DFT results

HSE06-D3(BJ)//r2SCAN+rVV10 gives the reaction Ru(acac)2(CO)2 → Ru(acac)2(CO)* + CO (Ru(acac)2(CO)2 = bis(acetylacetonato)dicarbonylruthenium) at a full inhibitor layer of bis(dimethylamino)dimethylsilane (bound by SiMe2(NMe2)2 + H* → SiC4H12N* + C2H7N; 2.1 per nm²), less one molecule per cell, on a-SiO2 slab with 4.1 surface OH per nm² (1.45 nm² cell) (remark: not checked against measurements; an unconfirmed saddle; one patch of a glass that a learned potential made; the reference layer relaxed to a lower form; the slab has a lower form) a transition-state energy relative to the separated reactants of 1.12 eV, an activation barrier relative to the adsorbed state of 2.31 eV and a shift of the transition-state energy by the inhibitor, inhibited less uninhibited surface, each at its best site of 0.59 eV. rev-vdW-DF2 predicts that the band of the antisymmetric N-H stretch of NH2 bonded to Si (the higher in wavenumber of 2 such; one mode per cell) on a-Si3N4 surface (4.3 NH2 nm⁻², 4.3 NH nm⁻²) (1.2 nm² cell) (remark: not checked against measurements; one small patch, and a learned potential made the glass) has an out-of-plane IR intensity per cell of 3.2 km/mol. rev-vdW-DF2 predicts that CH3CNCH2 adsorbed on the Ni/Si termination of NiSi(111) has a q_Bader(ads) of -1.89 e, a work function change upon adsorption at one adsorbate per 1.16 nm² of -0.43 eV and an ω_max of the adsorbate (harmonic) of 3018 cm⁻¹. transition-state theory with Eckart tunneling on CCSD(T)//ωB97X-D3(BJ) predicts that the gas-phase addition pathway from MoO2I2 + SiH4 to Mo(SiH3O)(OH)I2 (remark: not checked against measurements; needs a change of spin, so may be far slower; may be far slower at low pressure; a path in another spin may be far faster; its basis overbinds saddles with such heavy atoms, so the barrier is probably too low) has a log10 of the high-pressure-limit rate constant (cm³ molecule⁻¹ s⁻¹) for the singlet pathway at 100 °C of -36.8, a log10 of the high-pressure-limit rate constant (cm³ molecule⁻¹ s⁻¹) for the singlet pathway at 200 °C of -32.1, a log10 of the high-pressure-limit rate constant (cm³ molecule⁻¹ s⁻¹) for the singlet pathway at 300 °C of -28.9 and a log10 of the high-pressure-limit rate constant (cm³ molecule⁻¹ s⁻¹) for the singlet pathway at 400 °C of -26.6. rev-vdW-DF2 predicts that the reaction MoO(OH)* + H* → MoO* + H2O* on Mo(111) (remark: the saddle is only one stage's, and another may be higher; DFT didn't follow the whole path) has a Mo–O distance in the transition state, breaking bond of 2.23 Å, a length of the forming O-H bond in the transition state of 1.22 Å, a magnitude of the TS imaginary frequency with the slab atoms held fixed of 1310 cm⁻¹, a total net Bader charge of the adsorbed species in the TS geometry of -0.96 e and a ZPVE correction to the forward barrier height of -0.08 eV. DFT-r2SCAN predicts that polar orthorhombic (Pca21) Hf0.5Zr0.5O2 with Tb on 12.5% of the cation sites and compensating vacancies on 3.12% of the O sites (stress-free, one quasi-random Hf14Zr14Tb4O62 cell) (remark: not checked against measurements) has a Hill bulk modulus, BH of 200 GPa and a Hill shear modulus, GH of 88 GPa. LAK on r2SCAN geometries predicts that a Ga atom (bonded to 4 O; 3.08 Å from the defect) at interstitial H (charge -1; as H on metal; nearest metals Zn at 1.6 Å, Zn at 1.8 Å, Ga at 2.8 Å, Ga at 2.9 Å and Ga at 3.1 Å) in a-Ga-Zn-O (cation ratio Ga:Zn = 1:2) (remark: such values missed their lab check; a learned potential made the glass; usually not the lowest form at this charge) has a C_Q(⁷¹Ga) of -13.8 MHz. DFT-PBEsol gives Ga0.75Sc0.25N in the NaCl (B1) structure containing 8.33% boron on the metal sites (stress-free, one quasi-random Ga32Sc12B4N48 cell) (remark: not checked against measurements) an a lattice parameter of 4.349 Å. RPBE-D3//r2SCAN+rVV10 predicts that AlMe3 adsorbed on bare tetragonal SrTiO3(001), TiO2-ended (coverage 0.83 per nm², intact) (remark: not checked against measurements; the real surface's reconstruction is left out; counts from the monomer, though the vapour can be largely dimers; at best metastable, as a reacted form is lower in r2SCAN+rVV10) has an electronic adsorption energy ΔE_ads, exothermic negative of -2.05 eV. rev-vdW-DF2 on r2SCAN+rVV10 geometries predicts that the reaction Si-CH3 + H2O → Si-OH + CH4 of one molecule with one Si-CH3 bond in Si40C44H60 model of a-SiC:H at 42 at% H (mean over 3 typical bonds) (remark: barely checked against measurements; the glass is a bond-switching model; probably about 0.2 eV too low, to judge by coupled cluster on molecules) has a TS energy (relative to the isolated molecule and bare glass) of 2.17 eV and a ΔE‡ relative to the molecule's lowest minimum beside the bond of 2.30 eV. ωB97X-D3(BJ) gives gaseous Ru(PMe3)⁻ (doublet, anion of: (trimethylphosphine)ruthenium) a zero-point energy correction of 3.098 eV. transition-state theory on rev-vdW-DF2//r2SCAN+rVV10 predicts that the reaction Ge-H* + AlMe3 → Ge-AlMe2* + CH4 (ligand exchange on a hydrogen-ended surface) on germanium (100)-(2×1) surface, dimer dangling bonds each saturated by one H (1.28 nm² cell) (remark: not checked against measurements) has a log10 of the rate constant in s⁻¹ from the adsorbed state at 300 °C of 6.6 and a log10 of the rate constant in s⁻¹ from the adsorbed state at 400 °C of 7.5. DFT-r2SCAN gives polar orthorhombic (Pca21) ZrO2 with Ni on 6.25% of the cation sites and compensating vacancies on 3.12% of the O sites (stress-free, one quasi-random Zr30Ni2O62 cell, single domain, axis 1 the long one and 3 along the polarization as counted from fluorite) (remark: not checked against measurements) a 33 component of the piezoelectric strain tensor d of -0.6 pm/V, a 31 component of the piezoelectric strain tensor d of -1.5 pm/V, a 32 component of the piezoelectric strain tensor d of -3.2 pm/V, a 15 component of the piezoelectric strain tensor d of -1.4 pm/V, a 24 component of the piezoelectric strain tensor d of 11.6 pm/V and an effective piezoelectric coefficient d33,f of a clamped film along c of -2.04 pm/V. LAK on r2SCAN geometries gives an O atom (bonded to 3 In and 1 Ga; 2.93 Å from the defect) at an O vacancy (charge 0; the missing O was bonded to 2 In and 1 Ga; nearest metals Ga at 1.8 Å, In at 2.1 Å, In at 2.6 Å, In at 3.1 Å and In at 3.2 Å) in amorphous oxide with a metal composition of In:Ga:Zn = 10:1:1 (remark: such values missed their lab check; a learned potential made the glass; it may ionize in a larger cell) an electric quadrupole coupling constant C_Q of the O-17 nucleus of -2.78 MHz. PBEsol on r2SCAN geometries gives slip by 1/3[1-100] on (0001) in CdS [P63mc] (in the glide set, under 2% compressive biaxial strain in the plane) (remark: not checked against measurements) an unstable SFE with out-of-plane relaxation only of 677 mJ/m² and a generalized stacking fault energy (GSFE) at the end of the slip path, relaxed only normal to the fault plane of 9.6 mJ/m². LC-ωPBE-D3(BJ)/SMD//B3LYP-D4 predicts that the aqueous cleavage of the Zn-O bond of Zn(OH)(H2O)2-OZn(OH)(H2O)2 (a cluster model of an oxide of In, Ga, Zn or Sn, such as IGZO or ITO) by HF2⁻ with NH4⁺ (3 further explicit waters, etchant at 1 mol/L, its parts already together, a path on which the metal first binds the new group) (remark: this method missed its lab check; includes the metal's uptake of water; the metal may hold too few waters; forms with a further bridge, which can be much lower, were left out) has a G(reactant complex) − G(separated reactants) at 25 °C of -33.9 kJ/mol, a G_rel of the 1st TS (forming Zn–F bond, 25 °C, zero at separated reactants) of -14.0 kJ/mol, a G_rel of the intermediate after coordination of a new non-water ligand to the metal and before bond cleavage (25 °C, reference: separated reactants) of -40.9 kJ/mol, a Gibbs energy at 25 °C of the second transition state, where the zinc–oxygen bond breaks, referenced to infinitely separated reactants of -4.3 kJ/mol and a Gibbs free energy of the product complex relative to the separated reactants at 25 °C of -20.3 kJ/mol. r2SCAN-D4//ωB97X-D3(BJ) gives the gas-phase dissociative ionization e⁻ + HfCp(OMe)3 → HfCp(OMe)2⁺ + OCH3 + 2 e⁻ (remark: not checked against measurements) a thermochemical threshold at 0 K of 10.37 eV. PBE0-D3(BJ)//ωB97X-D3(BJ) predicts that the gas-phase dissociative ionization e⁻ + Ga(allyl)Me → GaMe + allyl⁺ + 2 e⁻ (remark: not checked against measurements) has a thermochemical threshold at 0 K of 9.01 eV. DFT-PBEsol predicts that the Ni adatom on Ni/Si-terminated δ-Ni2Si(001) (ideal cut, lowest-energy termination) (remark: not checked against measurements; this ideal face wouldn't be stable in equilibrium) has an effective formation energy E_f,eff at T = 300 °C, referenced to the stoichiometric bulk of -0.10 eV. DFT-HSE06 gives a F substitutional on O neighboring a Li substitutional on Zn in IGZO [P2/m] (Ga and Zn ordered in rows, charge +2, spin 1, on the O site with 3 In and 1 Zn at a mean 2.12 Å, about C1 symmetry) a total net spin on fluorine atoms of 0.01 electrons, a total net spin on gallium atoms of -0.04 electrons, a total net spin on indium atoms of -0.01 electrons, a total net spin on lithium atoms of -0.01 electrons, a total net spin on oxygen atoms of 2.03 electrons and a total net spin on zinc atoms of 0.01 electrons. DFT-HSE06 gives N on O's site in ZrO2 [Pca21] (on the 4a site with 3 Zr + 1 O neighbours at a mean 2.23 Å) a nearest-neighbour N–Zr distance, charge state -1 of 2.00 Å and a N displacement from the ideal lattice site, charge state -1 of 0.04 Å. optB88-vdW//rev-vdW-DF2 gives the AlH(CH3)2F + RuF4 → Ru(CH3)F4 + AlH(CH3)F reaction with all species adsorbed on Al-terminated RuAl(100) (remark: this method puts whole depositions too far uphill) an energy change of the surface reaction, each species adsorbed on its own of 0.25 eV. DFT-r2SCAN predicts that Si on In's site next to interstitial H in bixbyite In2O3 [Ia-3] (charge +2, on the In site with 6 O at 2.13 to 2.23 Å) (remark: such values missed their lab check) has an initial-state ΔEB(O 1s), defective minus perfect crystal, for a single atom 3.6 Å from the defect centre (lower signed value of 2 site types there) of 0.57 eV, an initial-state O 1s core-level binding energy shift relative to the pristine crystal for an atom 3.6 Å from the defect center (higher value of 2 inequivalent site types at that distance) of 0.99 eV, an initial-state ΔEB(O 1s), defective minus perfect crystal, for a single atom 3.7 Å from the defect centre (lower signed value of 2 site types there) of 0.04 eV and an initial-state O 1s core-level binding energy shift relative to the pristine crystal for an atom 3.7 Å from the defect center (higher value of 2 inequivalent site types at that distance) of 0.50 eV. LAK ΔSCF on r2SCAN geometries gives a Hf atom (bonded to 6 O at 1.96 to 2.23 Å; 3.0 Å into the monoclinic HfO2(010) from the electrode's outer plane) in a stack of TiN(001)/monoclinic HfO2(010)/TiN(001) capacitor with excess oxygen (7.5 atoms/nm²) (remark: atoms' shifts narrowly missed their lab check; one small model of the interface; the shift's zero is unsure by a few tenths of an eV; the frozen core made Hf's shifts 21% too large in test molecules) a Hf 4f core-electron binding energy shift (ΔCEBE), zeroed at the mean 3 to 5.5 Å from the metal in the monoclinic HfO2(010) layer of -0.21 eV.